DFT results

Within classical Monte Carlo in a field (on HSE06's hand-scaled couplings and r2SCAN+U's moments), Mn2In2O7 in Fd-3m (couplings: orders-hse06, transition: Curie, tesla: 5, scale: 0.4) (remark: with the couplings times 0.4) is found to have a peak isothermal entropy change in a 5 T field of 9.6 J/(kg K) and a maximum magnetocaloric entropy change per unit volume at 5 T of 62.3 mJ/(cm³ K).